We ran G0W0 with spin-orbit coupling on Ga4Al2Te3S3 [Cm] and found that its computed energy band gap is 1.49 eV.
When BeCN2 [Pnma] is calculated with derived from r²SCAN and from AFQMC on cohesion (with the RPA's size correction), the AFQMC cohesive energy density is 0.737 eV/Å³.
When Al2BiP [I-42d] is calculated with AFQMC on cohesion (with the RPA's size correction), the AFQMC cohesive energy is 3.65 eV per atom and the proportion of the cohesion energy arising from correlation effects is 46 %.
When the Ta2NbCo9 (02-21) surface [R-3m] is calculated with DFT-r2SCAN, the work function φ is 4.70 eV.
When VGa3Sn [R-3m] is calculated with DFT-r2SCAN, the crystal density is 6.28 g/cm^3, the decomposition energy (negative if stable) is 74 meV per atom, the cohesive energy (E_coh) is 3.43 eV per atom and the DOS(EF) is 0.15 per eV per atom.
We ran DFT-r2SCAN on ScBe2CN [P3m1] and found that its crystal density is 3.41 g/cm^3 and its cohesive energy (E_coh) is 5.76 eV per atom.
When the FeRhPd6 (111) surface [Fm-3m] is calculated with DFT-r2SCAN, the surface energy is 1.61 J/m2.
When MgTi3O4 [R-3] is calculated with r²SCAN+U, the net magnetic moment μ is 0.00 μ_B/atom.
When LiMnRhO4 [P4_122] (element: Li) is calculated with DFT-HSE06, the average binding energy per Li atom is 4.85 eV, the average open-circuit voltage (OCV) for full lithium removal is 4.85 V, the (V_filled − V_empty)/V_empty for Li insertion is -0.3 % and the computed band gap after complete Li removal is 1.57 eV.
We ran DFT-r2SCAN on Pd3B7O13Br [R3] and found that its crystal density is 4.92 g/cm^3 and its cohesive energy (E_coh) is 5.88 eV per atom.
When Li2MgCl4 [Imma] is calculated with r²SCAN0, the E_form is -2.16 eV per atom.
When Mn2IrPt [Cmmm] is calculated with DFT-r2SCAN, the computed energy band gap is 0.00 eV.
We ran r²SCAN+rVV10 on Ag2InSbO6 [Pc] and found that its computed energy band gap is 0.10 eV.
We ran DFT-r2SCAN on WMn5Al6Si6 [P4mm] and found that its bulk elastic modulus is 187 GPa.
Experiment gives ZrO2 (monoclinic, P21/c) a shear modulus of 97 GPa (polycrystal, extrapolated to zero porosity). Experiment gives ZrO2 (phase not stated) a Young's modulus of 210 GPa (ceramic, sintered). We ran DFT-PBEsol on orthorhombic-II zirconia and found that its shear elastic modulus is 100 GPa and its modulus of elasticity is 265 GPa.
When the Co2NiB2 (010) surface [Cmmm] is calculated with DFT-r2SCAN, the surface energy is 2.34 J/m2.